crystal & space group & case & functional & remark & calculated band gap [eV] & lab value \\
\hline
YScCu2O4 & P-3m1 & (11-20) surface, 5.0 Å film & optPBE-vdW & - & 1.7 & - \\
CdHgS2 & P4/mmm, no. 123 & - & mTASK & - & 0.0 & - \\
ScNbGe & I4/mmm, no. 139 & - & HSE12 & - & 0.0 & - \\
PrB4 & P4/mbm & (100) surface, 3.6 Å film & r²SCAN+SOC & - & 0.0 & - \\
Tl2MnCl2Br4 & I4/mmm & (101) surface, 5.7 Å film & HISS & - & 1.5 & - \\
(11-20)-oriented BaNbRhO6 surface & P312, no. 149 & t_film = 5.3 Å & HSE & - & 2.2 & - \\
HfSeHBr & R3m, no. 160 & two-dimensional structure, 1-layer-thick film & HISS+SOC & - & 3.1 & - \\
BaCrS2 & P4/nmm, no. 129 & - & HSE & doubtful & 1.0 & - \\
(100)-oriented BaCuAlSi2 surface & I-4m2, no. 119 & t_film = 8.7 Å & GGA-PBEsol & - & 0.0 & - \\
(010)-oriented CaZr5N6 surface & C2/m, no. 12 & t_film = 4.9 Å & HISS & - & 0.0 & - \\
(0001)-oriented GaP surface & R-3m, no. 166 & t_film = 19.1 Å & HSE & - & 0.0 & GaP (F-43m): band gap = 2.3 eV (p-type) \\
(001)-oriented RbSb surface & P212121, no. 19 & t_film = 12.7 Å & sX-LDA & - & 1.0 & bulk RbSb (P212121): band gap = 0.88 eV \\